ωB97M-V//ωB97X-D3(BJ) gives the gas-phase dissociative electron attachment e⁻ + InMe(NHMe) → In(NHMe) + CH3⁻ (remark: not checked against measurements) a thermochemical onset at 0 K of 0.80 eV.
HSE06 + Boltzmann transport with a constant mean free path predicts that La2Ni2I (space group P-6m2) (r2SCAN structure) (remark: the same calculation in r2SCAN missed its lab check; without dispersion, so weakly bound layers or chains may lie too far apart; the mean Hall coefficient's sign depends on the scattering that is assumed; so anisotropic that a polycrystal's value can lie far from the mean) has a Hall carrier density at 295 K from the absolute value of the average Hall coefficient of 5.92 ×10²² cm⁻³ and a μ_H/λ at 295 K (mean free path λ in nm) of 0.426 cm²/(V s).
r²SCAN predicts that an O atom (neighbours Ga at 1.87 Å (which has 3 O), In at 2.14 Å (6 O), In at 2.32 Å (5 O); 3.74 Å from the defect) at an O vacancy holding one H (charge -1; as H on metal; the missing O was bonded to 1 Ga and 2 Zn; nearest metals Zn at 2.0 Å, Zn at 2.0 Å, Ga at 2.1 Å, In at 2.6 Å and Ga at 3.3 Å) in amorphous In-Ga-Zn oxide (In:Ga:Zn = 5:1:3) (remark: not checked against measurements; a learned potential made the glass; metals trap two of the electrons, and in HSE06 such forms are almost never as stable as charge +1; without the cell's charged background, about 0.2 eV higher per unit of positive charge; with the core hole its sign may differ) has an O 1s binding energy shift without final-state effects, relative to the O average in the defect-free film of -0.16 eV and an initial-state O 1s core-level shift (CLS) from the same atom's binding energy in the pristine structure of -0.58 eV.
harmonic transition-state theory on rev-vdW-DF2 gives the reaction CCO* → CO* + C* on Rh(211) (remark: this method missed its lab check on barriers) a 200 °C forward rate constant, log10(k/s⁻¹) of 8.7, a 300 °C forward rate constant, log10(k/s⁻¹) of 9.5, a 400 °C forward rate constant, log10(k/s⁻¹) of 10.1 and a log10 of the reverse rate constant in s⁻¹ at 300 °C, per site at unit coverages of 0.7.
ωB97M-V//ωB97X-D3(BJ) gives gaseous SeCl3 (name: selenium trichloride) a Se 4p character of the excess-electron orbital in the relaxed anion of 66 %, a Cl 3p character of the excess-electron orbital in the relaxed anion of 33 % and a r_rms (added-electron orbital, anion at its optimized geometry) of 1.9 Å.
rev-vdW-DF2 on r2SCAN+rVV10 geometries predicts that single Fe atom on freestanding 1T-PtS2 monolayer with one S vacancy in the top S layer (remark: not checked against measurements; assumes that the spin changes freely) has a permeation barrier through the sheet from the upper side, relative to the adsorption site where the atom lands of 1.77 eV and an out-of-plane diffusion barrier across the sheet from the bottom side, from the landing site of 1.07 eV.
HSE06 on r2SCAN+rVV10 geometries gives a free-standing (100) slab of monoclinic (P21/c) HfO2 with 6 cation layers (O → 2 F substitution, 1 per 27 Å² on each side) (remark: not checked against measurements; the k-mesh can miss a band edge) a χ (bulk CBM, two-surface average) of 4.27 eV.
HSE06 predicts that a missing C atom neighboring Al on the Si site (v_C–Al_Si) in 4H-SiC (4H polytype, charge 0, spin 1/2, on the hexagonal site of C and the quasi-cubic site of Si, about Cs symmetry, nucleus: Si with 4 C at 1.88 to 1.89 Å, 6.27 Å from the atom with the most spin, mean of 2 alike) (remark: the isotropic part lacks core polarization) has a ²⁹Si principal hyperfine coupling constant (smallest in magnitude) of -14.2 MHz, a ²⁹Si principal hyperfine coupling constant (intermediate in magnitude) of -14.6 MHz and a ²⁹Si principal hyperfine coupling constant of largest magnitude of -17.8 MHz.
ωB97M(2)//PBE0-D3(BJ) predicts that the gas-phase reaction Ga(Me-amd)3 + H2O → Ga(OH)(Me-amd)2 + HMe-amd (Me-amd: N,N'-dimethylacetamidinato) (remark: not checked against measurements; the saddle lies below the separated products; the reactants first form a complex; the barrier from the reactants' complex may be much higher) has a one-step enthalpic barrier at 298 K, measured from the isolated reactants of -49.4 kJ/mol.
HSE06 at r2SCAN's lattice gives interstitial H neighboring interstitial H (H_i–H_i) in HfZrO4 (space group Pc, monoclinic) (polar orthorhombic phase, alternating Hf and Zr (001) layers, charge state 0, C1 symmetry) a H–H bond length at the defect of 0.745 Å.
r2SCAN+rVV10 predicts that one He atom in carbon-doped oxide (SiCOH) with one CH3 for every three Si (amorphous Si30C10O55H30 model) (diffusion bottleneck in one simulation cell, ring of 9 Si + 9 O, center 2.13 Å from the nearest unperturbed host atom, closest contact d(He–H) = 2.21 Å) (remark: not checked against measurements; the glass is a bond-switching model; the top is approximate, as no saddle converged) has a bottleneck energy of the easiest permeation path through the glass, relative to the permeant in vacuum of 0.06 eV, an E_a for diffusion (highest transition state on the easiest route through the glass vs. the most stable site) of 0.09 eV and a permeation-barrier zero-point correction ΔE_ZPE of 0.03 eV.
optB88-vdW//r2SCAN+rVV10 predicts that the reaction Hf(OtBu)4 → Hf(OtBu)3* + OtBu* (Hf(OtBu)4 = tetrakis(tert-butoxo)hafnium) at a full inhibitor layer of butanal (bound by butanal → C4H7O* + ½ H2; 4.0 per nm²) on bare W(110) surface (A = 1.48 nm² per cell) (remark: not checked against measurements; from a constrained structure, not a true saddle) has a transition-state energy relative to the separated reactants of 4.35 eV, a transition-state energy relative to the adsorbed state of 5.39 eV and a shift of the transition-state energy by the inhibitor, inhibited less uninhibited surface, each at its best site of 6.77 eV.
rev-vdW-DF2//r2SCAN+rVV10 predicts that the reaction O-H* + Ru(EtCp)(dmpd) → O-Ru(EtCp)* + Hdmpd (Ru(EtCp)(dmpd) = (2,4-dimethylpentadienyl)(ethylcyclopentadienyl)ruthenium) on a-Ta2O5 slab with 4.7 surface OH per nm² (A = 1.27 nm² per cell) (remark: r2SCAN+rVV10 missed its lab check on barriers; a lower path may exist; one patch of a glass that a learned potential made; the saddle may be that of another motion; the slab has a lower form) has a transition-state energy relative to the adsorbed state of 0.71 eV and a transition-state energy relative to the separated reactants of -0.51 eV.
LC-ωPBE-D3(BJ)/SMD//B3LYP-D4 predicts that the aqueous cleavage of the Si-O bond of Si(OH)-O at a bridgehead of the cage Si(OSiH2O)3SiH (a cluster model of SiO2) by OH⁻ (associative attack at 1 molar etchant, with 3 more water molecules included explicitly) (remark: this method missed its lab check) has an activation free energy at 25 °C (largest rise from the reactants or any earlier minimum) of 63.2 kJ/mol and a per-bond log10 TST rate (rate in s⁻¹) for 1 M etchant at T = 25 °C of 1.7.
scalar-relativistic r2SCAN predicts that an isolated S⁰–Pd⁰ atom pair (unrestricted formalism, lowest electronic state obtained) has a ⟨S²⟩(R = 2 Å) of 2.01.
RPBE//r2SCAN+rVV10 gives the reaction Ru(dmpd)2 → Ru(dmpd)* + dmpd* (with further changes of bonds; Ru(dmpd)2 = bis(2,4-dimethylpentadienyl)ruthenium) on bare C54-TiSi2(001) (1.57 nm² cell) (remark: not checked against measurements; other bonds change too; the slab has a lower form) a reaction energy with the products still adsorbed and the surface annealed, referenced to the separated reactants of -0.71 eV.
r²SCAN gives interstitial H in amorphous In-Ga-Zn oxide (In:Ga:Zn = 1:1:2) (mean over sites) (remark: a learned potential made the glass; not checked against measurements; the RPA puts such levels lower in energy; some of its traps are shallow in r2SCAN, and may ionise in a larger cell) an E_CBM - E(+1/-1) of -0.83 eV and an E_c − E(+1/-1), both charge states taken after any downhill hop of -0.86 eV.
G0W0@r2SCAN + r2SCAN+rVV10 relaxation energies predicts that interstitial C (C_i) in cristobalite-like GeSe2 (space group I-42d, tetragonal) (remark: a lower state may be missing; a charge may not be stable; not converged with the cell's size; not checked against measurements) has an E(+1/0) - E_VBM of 0.55 eV and an E(-1/-2) - E_VBM of 2.37 eV.
ωB97M-V/SMD//B3LYP-D4 with no outer waters predicts that [Ga(H3SiO4)2(H2O)4]⁺ dissolved in water (octahedral, singlet, ligand bound by 2 O, protonated at O ×6; ligand, in any protonation state: silicate) has a HOMO level of -11.354 eV, an energy of the lowest unoccupied molecular orbital (which may be diffuse) of 0.313 eV, a solvation energy ΔE_solv in implicit solvent of -330.8 kJ/mol and a molecular dipole moment referenced to the center of mass of 3.33 D.
r2SCAN with half a core hole gives an O atom (neighbours In at 2.07 Å (which has 5 O), In at 2.11 Å (5 O), In at 2.12 Å (6 O)) in reduced-density amorphous InGaZnO4 (ρ = 5.24 g cm⁻³) (melt-quench model no. 1, without defects, 1 eV smearing, energy calibration from the experimental ZnO peak position) (remark: not checked against measurements; a learned potential made the glass) an O K-edge absorption cross section at the 1st of 3 peaks of 0.95 Mb, an absolute height of the 2nd of 3 peaks in the oxygen K-edge absorption spectrum of 1.03 Mb and an O K-edge absorption cross section at the 3rd of 3 peaks of 0.54 Mb.
PBEsol gives o-Hf0.5Zr0.5O2 (Pca2₁, polar) ((001) thin film, in-plane biaxial strain -3%, one Hf16Zr16O64 quasirandom supercell, homogeneous ferroelectric switching along the polar/spacer layer-exchange path) (remark: not checked against measurements) a polarization switching barrier of 62.3 meV per formula unit and a c-axis spontaneous polarization, half the polarization change on switching of 63.9 μC/cm².
CCSD(T)//ωB97X-D3(BJ) gives the gas-phase dissociative ionization e⁻ + HfF3(NH2) → HfF3 + NH2⁺ + 2 e⁻ (remark: not checked against measurements) a thermochemical onset at 0 K of 15.74 eV.
RPBE ΔSCF on r2SCAN+rVV10 geometries predicts that a C atom (in CH3; bonded to 3 H, and to Si of the surface) of reacted AlMe3 (split into C2H6Al (on Ni and Si) and CH3 (on Si)) on bare NiSi(010), in the setting Pnma, whose b is the shortest axis (coverage 0.89 per nm²) (remark: not checked against measurements; the thin slab distorts; the surface is metastable, as it has a lower form; other products may be lower) has a C 1s core-electron binding energy shift (ΔCEBE) relative to C attached to 3 H and Al in an isolated Al(CH3)3 molecule, once the adsorbate-free surface's work function is added of -1.31 eV.
r2SCAN+rVV10 gives a substrate-free TiO2 film (tetragonal rutile, P42/mnm) with (100) orientation and 6 layers of cations (2×2 supercell, 3 × (NH substituted for O) per 54 Å² cell on each surface) (remark: not checked against measurements) a surface energy (mean of both faces, relative to the crystal and free NH3 and H2O at 0 K) of 2.13 J m⁻² and a ΔE per O → NH substitution vs. the bare slab (NH3 in, H2O out, negative if favorable) of 1.084 eV.
B2GP-PLYP-D3(BJ)//ωB97X-D3(BJ) gives the gas-phase dissociative ionization e⁻ + CoCp(CO)2 → CoCp(CO) + CO⁺ + 2 e⁻ (remark: not checked against measurements; the double hybrid and the other functionals disagree) a thermochemical onset at 0 K of 16.60 eV.
PBEsol gives CsCl-type RuAl with a Σ3 (552)/(112)[1-10] asymmetric tilt grain boundary (remark: not checked against measurements) an E_GB of 1.613 J m⁻².
HSE06 (relaxed in HSE06) predicts that amorphous indium gallium zinc oxide (In:Ga:Zn = 3:2:1 in atomic ratio) with interstitial oxygen (at a site where it rests at charge 0 as a peroxide ion, with O bonded to In at 2.11 Å, In at 2.34 Å, In at 2.56 Å, and O bonded to In at 2.17 Å, In at 2.26 Å, In at 2.31 Å, Fermi level at the conduction band minimum, against ½O2) (remark: a learned potential made the glass; not checked against measurements, and a related check on crystals missed; one site in one model) has an E_form, charge state 0 of 1.10 eV.
ωB97M-V//r2SCAN+rVV10 predicts that the reaction N-H* + MoO2Br2 → N-MoOBr2(OH)* on AlN(0001) with every outermost Al atom capped, 75% by NH2 and 25% by NH3 (A = 1.00 nm² per cell) (remark: r2SCAN+rVV10 missed its lab check on barriers; a lower path may exist; a proton moves first, over the path's highest saddle; includes a surface proton's move; other bonds change too; the polar slab has an unscreened field) has a transition-state energy relative to the adsorbed state of 0.19 eV.
rev-vdW-DF2//r2SCAN+rVV10 gives pyrrole adsorbed on amorphous SiO2 with 2.1 OSiMe3 and 2.1 OH per nm² (undissociated, 0.69 molecules/nm²) (remark: not checked against measurements; distant slab atoms move, so it may depend on the cell's size; one small patch, and a learned potential made the glass; the surface is metastable, as it has a lower form) an E_ad (negative values indicate attraction to the surface) of -0.52 eV.
harmonic transition-state theory on r2SCAN+rVV10//rev-vdW-DF2 predicts that the elementary step MoOI* + * → MoO* + I* on Mo(321) (remark: the same calculation in rev-vdW-DF2 missed its lab check on barriers; an earlier saddle may be higher) has a 200 °C forward rate constant, log10(k/s⁻¹) of 10.5, a 300 °C forward rate constant, log10(k/s⁻¹) of 10.7, a 400 °C forward rate constant, log10(k/s⁻¹) of 10.9 and a log10 of the reverse rate constant in s⁻¹ at 300 °C, per site at unit coverages of 10.5.
r2SCAN-D4//PBE0-D3(BJ) gives the gas-phase reaction WCl2(NMe2)4 → WCl(NMe2)4 + Cl (remark: the functionals disagree widely) a DH_298 (bond dissociation enthalpy) of 325.3 kJ/mol.
harmonic transition-state theory on RPBE//rev-vdW-DF2 predicts that the elementary step NBN* + * → BN* + N* on Ir(111) has a 200 °C forward rate constant, log10(k/s⁻¹) of 2.7, a 300 °C forward rate constant, log10(k/s⁻¹) of 4.5, a 400 °C forward rate constant, log10(k/s⁻¹) of 5.7 and a log10 of the reverse rate constant in s⁻¹ at 300 °C, per site at unit coverages of 1.2.